Simulation summary

With optB88-vdW, we obtain for rhombohedral Cd4Hg3S6Se (R3m) (remark: doubtful: it includes the strain energy of another functional's geometry) an enthalpy of formation of -0.52 eV atom⁻¹.

With HSE06, we obtain for tetragonal Al5N4As (I-4m2) an enthalpy of formation of -1.07 eV atom⁻¹.

Calculations on tetragonal Sc2NbGaC (P4/mmm) with HSE06 yield an enthalpy of formation of -0.61 eV atom⁻¹.

Calculations on TaCo2Al (P4/mmm) with RPA@r2SCAN yield an enthalpy of formation of -0.30 eV atom⁻¹.

With MACE-MPA-0 (machine-learned potential), we obtain for cubic Mn3AuN (Pm-3m) (remark: not the ground state) an enthalpy of formation of -0.24 eV atom⁻¹.

With r2SCAN+rVV10, we obtain for Ge4S5Te3 (P3m1) an enthalpy of formation of -0.13 eV atom⁻¹.

Calculations on rhombohedral Cd2Cu5O7 (R3m) with r²SCAN yield an enthalpy of formation of -0.65 eV atom⁻¹.

With MACE-MPA-0 (machine-learned potential), we obtain for tetragonal Y4Ti4Si3Ge (I4mm) an enthalpy of formation of -0.69 eV atom⁻¹.

With PBEsol, we obtain for rhombohedral zinc metasilicate (R3c) an enthalpy of formation of -2.15 eV atom⁻¹. In the lab, ZnSiO3 (phase not stated) shows a formation enthalpy of -1260 kJ/mol (298 K).

Calculations on OsGaCl6 (R-3m) with r2SCAN+rVV10 (remark: not the ground state) yield an enthalpy of formation of -0.84 eV atom⁻¹.

Calculations on Cs2Ag2TiS4 (C222) with r²SCAN yield an enthalpy of formation of -1.21 eV atom⁻¹.

With r²SCAN, we obtain for MoVSe4 (P-6m2) (remark: doubtful: it includes the strain energy of another functional's geometry) an enthalpy of formation of -0.79 eV atom⁻¹.

With r²SCAN, we obtain for tetragonal Li2InAlTe4 (I-4) an enthalpy of formation of -0.82 eV atom⁻¹.

With RPA@r2SCAN, we obtain for monoclinic TiNb2N3 (Cm) an enthalpy of formation of -1.27 eV atom⁻¹.

Calculations on B4P2BiSb (P-4m2) with MS0 yield an enthalpy of formation of 0.20 eV atom⁻¹.

With SCAN+rVV10, we obtain for ZnIn2S2TeSe (P1) an enthalpy of formation of -0.66 eV atom⁻¹.

Calculations on hexagonal tantalum diarsenide (P6422) with r²SCAN yield an enthalpy of formation of -0.07 eV atom⁻¹.

Calculations on GaIn4N5 (I-4m2) with PET-MAD-S 1.6 (machine-learned potential) yield an enthalpy of formation of -0.19 eV atom⁻¹.

With MACE-MPA-0+D3(BJ) (machine-learned potential), we obtain for rhombohedral Cd2Sc3InO8 (R-3m) an enthalpy of formation of -2.68 eV atom⁻¹.

With PBEsol, we obtain for rhombohedral C4SiGe3 (R3m) an enthalpy of formation of 0.78 eV atom⁻¹.

With PBEsol, we obtain for Sc3In2N5 (C2/m) an enthalpy of formation of -1.13 eV atom⁻¹.

With HSE06+D3(BJ), we obtain for monoclinic VZr2Se5S (Cm) an enthalpy of formation of -1.32 eV atom⁻¹.

With WC, we obtain for monoclinic In3Al3As4Sb2 (Cm) (remark: doubtful: it includes the strain energy of another functional's geometry) an enthalpy of formation of -0.21 eV atom⁻¹.

With PET-OMat-S (machine-learned potential), we obtain for trigonal Ta2WTi2C5 (P3m1) an enthalpy of formation of -0.22 eV atom⁻¹.

With SevenNet-l3i5 (machine-learned potential), we obtain for K2PI5 (I4mm) an enthalpy of formation of -0.86 eV atom⁻¹.

With vdW-DF-cx, we obtain for orthorhombic ScRhPtAu (Pmmm) (remark: doubtful: it includes the strain energy of another functional's geometry) an enthalpy of formation of -0.82 eV atom⁻¹.

Calculations on monoclinic PtPdS4 (P21/c) with r²SCAN (remark: doubtful: it includes the strain energy of another functional's geometry) yield an enthalpy of formation of -0.38 eV atom⁻¹.

With MACE-MPA-0 (machine-learned potential), we obtain for rhombohedral LiMgH3 (R3c) an enthalpy of formation of -0.33 eV atom⁻¹.

Calculations on rhombohedral Ti2InS (R3m) with r²SCAN yield an enthalpy of formation of -0.90 eV atom⁻¹.

With HSE06, we obtain for tetragonal Mg6AgZn (I4/mmm) (remark: doubtful: it includes the strain energy of another functional's geometry) an enthalpy of formation of -0.05 eV atom⁻¹.

Calculations on tetragonal SrPbCl4 (P4/mmm) with LDA yield an enthalpy of formation of -2.04 eV atom⁻¹.

With PET-MAD-S 1.6+D3(BJ) (machine-learned potential), we obtain for monoclinic Cd5ZnSe3STe2 (Cm) an enthalpy of formation of -0.69 eV atom⁻¹.